crystal, space group, system, method, remark, fractional contribution of the defect's nitrogen atom to the kinetic energy of the mode, mode KE fraction on one Ge at 1.95 Å from defect N (higher of 2 values), "squared amplitude of the normalised mass-weighted eigenvector on a Ge atom 1.95 Å from the defect N, smaller of 2 such values", fraction of the mode's kinetic energy on a Ge atom 1.96 Å from the defect's N atom
diamond-cubic Ge, Fd-3m, "C on Ge's site next to N on Ge's site, at the measured lattice, charge 0, C3v symmetry, local vibrational mode: the 2nd highest of 3, 2-fold degenerate", r2SCAN meta-GGA, the cell may be too small, 0.92, 0.03, 0.03, 0.03